First-principles data

1. amorphous gallium-zinc oxide (1:1 Ga:Zn), O atom (bonded to 2 Ga and 1 Zn at 1.82 to 2.06 Å), quenched, defect-free, sample ID 4: r2SCAN (remark: such values missed their lab check; a learned potential made the glass) ¹⁷O quadrupolar coupling constant C_Q 6.00 MHz, quadrupolar asymmetry 0.32
2. amorphous In-Ga oxide (In:Ga = 1:5), O atom (bonded to 2 In and 1 Ga; 3.49 Å from the defect) at interstitial H (charge -1; as a hydroxyl; nearest metals Ga at 2.4 Å, In at 2.6 Å, Ga at 2.7 Å, Ga at 2.9 Å and Ga at 2.9 Å): r2SCAN (remark: such values missed their lab check; a learned potential made the glass; metals trap two of the electrons, and in HSE06 such forms are almost never as stable as charge +1) ¹⁷O quadrupolar coupling constant C_Q 3.67 MHz, quadrupolar asymmetry 0.88
3. amorphous indium-zinc oxide (2:1 In:Zn), O atom (bonded to 2 In and 2 Zn; 3.96 Å from the defect) at an O vacancy (charge +2; the missing O was bonded to 3 In and 1 Zn; nearest metals In at 2.3 Å, Zn at 2.4 Å, In at 2.7 Å, In at 2.8 Å and In at 3.0 Å): HSE06 on r²SCAN geometries (remark: such values missed their lab check; a learned potential made the glass; includes a lasting rearrangement of the glass) ¹⁷O quadrupolar coupling constant C_Q -4.21 MHz
4. amorphous indium-gallium oxide (2:1 In:Ga), O atom (neighbours In at 2.05 Å (which has 6 O), In at 2.12 Å (6 O), In at 2.17 Å (6 O), In at 2.65 Å (5 O); 2.75 Å from the defect) at an O vacancy (charge 0; the missing O was bonded to 2 In and 1 Ga; nearest metals In at 1.6 Å, Ga at 1.7 Å, In at 2.6 Å, In at 3.3 Å and In at 3.6 Å): r2SCAN (remark: such values missed their lab check; a learned potential made the glass) ¹⁷O quadrupolar coupling constant C_Q -3.94 MHz, quadrupolar asymmetry 0.61
5. InGaZnO4 quenched into the amorphous state at 3 K ps⁻¹, O atom (bonded to 2 In, 1 Ga and 1 Zn; 2.73 Å from the defect) at interstitial H (charge +1; as a hydroxyl; nearest metals Zn at 2.3 Å, Zn at 2.4 Å, Zn at 2.5 Å, Ga at 2.6 Å and In at 2.9 Å): r2SCAN (remark: such values missed their lab check; a learned potential made the glass; includes a lasting rearrangement of the glass) ¹⁷O quadrupolar coupling constant C_Q 3.16 MHz, quadrupolar asymmetry 0.85
6. In-Ga-Zn oxide (amorphous, 2:3:1 metal atomic ratio), O atom (bonded to 1 In, 1 Ga and 1 Zn; 3.51 Å from the defect) at interstitial H (charge -1; as H on metal; nearest metals Ga at 1.7 Å, Zn at 1.8 Å, Ga at 2.7 Å, Ga at 3.1 Å and In at 3.2 Å): LAK on r²SCAN geometries (remark: such values missed their lab check; a learned potential made the glass; usually not the lowest form at this charge) ¹⁷O quadrupolar coupling constant C_Q 5.84 MHz
7. amorphous Ga-Zn oxide (Ga:Zn = 5:1), O atom (bonded to 3 Ga at 1.82 to 2.00 Å), defect-free, quenched sample 3: HSE06 on r²SCAN geometries (remark: such values missed their lab check; a learned potential made the glass) ¹⁷O quadrupolar coupling constant C_Q 3.73 MHz
8. amorphous In-Zn oxide (In:Zn = 1:2), O atom (bonded to 2 In and 2 Zn at 1.92 to 2.40 Å), defect-free, quenched sample 4: r2SCAN (remark: such values missed their lab check; a learned potential made the glass) ¹⁷O quadrupolar coupling constant C_Q -2.21 MHz, quadrupolar asymmetry 0.49
9. amorphous In-Ga oxide (In:Ga = 1:2), O atom (bonded to 1 In and 2 Ga at 1.85 to 2.16 Å) (the higher in coupling of 2 such), defect-free, quenched sample 6: HSE06 on r²SCAN geometries (remark: such values missed their lab check; a learned potential made the glass) ¹⁷O quadrupolar coupling constant C_Q 4.95 MHz
10. In-Ga-Zn oxide (amorphous, 2:1:2 metal atomic ratio), O atom (of a hydroxyl; neighbours Ga at 1.99 Å (which has 4 O), In at 2.25 Å (5 O), In at 2.30 Å (6 O); H at 1.025 Å; 1.02 Å from the defect) at interstitial H (charge -1; as a hydroxyl; nearest metals In at 2.6 Å, In at 2.7 Å, Ga at 2.7 Å, In at 2.8 Å and In at 3.0 Å): HSE06 on r²SCAN geometries (remark: such values missed their lab check; a learned potential made the glass; it may ionize in a larger cell; metals trap two of the electrons, and in HSE06 such forms are almost never as stable as charge +1; includes a lasting rearrangement of the glass) ¹⁷O quadrupolar coupling constant C_Q -3.22 MHz, quadrupolar asymmetry 0.83
11. In-Ga-Zn oxide (amorphous, 3:2:1 metal atomic ratio), O atom (bonded to 2 In and 1 Ga at 1.85 to 2.19 Å), quenched, defect-free, sample ID 6: HSE06 on r²SCAN geometries (remark: such values missed their lab check; a learned potential made the glass) ¹⁷O quadrupolar coupling constant C_Q 4.88 MHz
12. In-Ga-Zn oxide (amorphous, 1:1:4 metal atomic ratio), O atom (bonded to 1 Ga and 3 Zn; 2.84 Å from the defect) at an O vacancy with one H 2.1 Å away (charge -1; as H on metal; the missing O was bonded to 1 Ga and 2 Zn; the metals nearest to the vacant site are Ga at 1.5 Å, Zn at 1.6 Å, Zn at 1.9 Å, Ga at 3.3 Å and Zn at 3.4 Å): r2SCAN (remark: such values missed their lab check; a learned potential made the glass; it may ionize in a larger cell; metals trap two of the electrons, and in HSE06 such forms are almost never as stable as charge +1) ¹⁷O quadrupolar coupling constant C_Q 1.82 MHz, quadrupolar asymmetry 0.27
13. In-Ga-Zn oxide (amorphous, 1:4:1 metal atomic ratio), O atom (bonded to 3 Ga; 2.95 Å from the defect) at an O vacancy holding one H (charge -1; as H on metal; the missing O was bonded to 1 In, 1 Ga and 1 Zn; nearest metals Zn at 2.2 Å, Ga at 2.2 Å, In at 2.5 Å, Ga at 2.8 Å and Zn at 3.1 Å): HSE06 on r²SCAN geometries (remark: such values missed their lab check; a learned potential made the glass; it may ionize in a larger cell; metals trap two of the electrons, and in HSE06 such forms are almost never as stable as charge +1; the sign means little, as η is near 1) ¹⁷O quadrupolar coupling constant C_Q 4.00 MHz
14. amorphous gallium-zinc oxide (2:1 Ga:Zn), O atom (bonded to 2 Ga and 1 Zn; 2.20 Å from the defect) at interstitial H (charge -1; as a hydroxyl; nearest metals Ga at 2.5 Å, Zn at 2.5 Å, Zn at 2.5 Å, Ga at 3.0 Å and Ga at 3.0 Å): r2SCAN (remark: such values missed their lab check; a learned potential made the glass; metals trap two of the electrons; includes a lasting rearrangement of the glass) ¹⁷O quadrupolar coupling constant C_Q 6.27 MHz, quadrupolar asymmetry 0.47
15. amorphous In-Ga-Zn oxide (In:Ga:Zn = 3:1:2), O atom (bonded to 3 In and 1 Ga; 3.41 Å from the defect) at interstitial H (charge -1; as H on metal; nearest metals Ga at 1.7 Å, In at 1.9 Å, In at 2.3 Å, Zn at 3.2 Å and Ga at 3.5 Å): r2SCAN (remark: such values missed their lab check; a learned potential made the glass; usually not the lowest form at this charge; the sign means little, as η is near 1) ¹⁷O quadrupolar coupling constant C_Q -2.78 MHz, quadrupolar asymmetry 0.96
16. amorphous gallium-zinc oxide (1:2 Ga:Zn), O atom (bonded to 1 Ga and 3 Zn; 2.79 Å from the defect) at interstitial H (charge -1; as a hydroxyl; nearest metals Zn at 2.3 Å, Zn at 2.4 Å, Zn at 2.4 Å, Zn at 2.7 Å and Ga at 2.9 Å): r2SCAN (remark: such values missed their lab check; a learned potential made the glass; it may ionize in a larger cell; metals trap two of the electrons, and in HSE06 such forms are almost never as stable as charge +1; includes a lasting rearrangement of the glass) ¹⁷O quadrupolar coupling constant C_Q -1.28 MHz, quadrupolar asymmetry 0.57